Computed values

GFN1-xTB (tight binding) predicts that wurtzite gallium arsenide (P63mc) has a bulk modulus of 54 GPa. In experiments on GaAs (F-43m), the bulk modulus is 76 GPa (polycrystal, 298 K). DFT (PBEsol) predicts that cubic TaCd3 (Pm-3m) has a bulk modulus of 121 GPa. DFT (PBEsol) predicts that Zn2SeTe (R3m) has a bulk modulus of 57 GPa. MACE-MPA-0 (machine-learned potential) predicts that MnZnTi2O6 (R3) has a bulk modulus of 175 GPa. WC gives bct Sn (I4/mmm) a bulk modulus of 53 GPa. Measurements on it find a bulk modulus of 56.65 GPa (body-centered tetragonal, high-pressure phase, extrapolated to zero pressure, diamond anvil XRD). DFT (r2SCAN) gives cubic MnFeCo6 (Fm-3m) (lattice parameters set to MnFePd6 values) a bulk modulus of 25 GPa. DFT (PBEsol) gives BaPbSn2O6 (P4/mmm) a bulk modulus of 156 GPa. PBE+D3(BJ) gives trigonal ordered Ge0.5Sn0.5Se2 (P-3m1) a bulk modulus of 37 GPa.